Computed values

| Compound | Symmetry | Case | Method | Isotropic ¹⁷O hyperfine constant A_iso [MHz] | ¹⁷O anisotropic hfi parameter (A∥ − a)/2 [MHz] | ¹⁷O CQ [MHz] | Spin density integrated over the atom's Voronoi cell [electrons] |
|---|---|---|---|---|---|---|---|
| α-Al2O3 | R-3c | Ga on Al's site next to a vacancy of O, charge -1, spin 1/2, about C1 symmetry, nucleus: O with 3 Al at 1.75 to 1.85 Å, 2.56 Å from the atom with the most spin | DD-PBE0 on HSE06 geometries | -101 | -11.3 | 3.12 | 0.081 |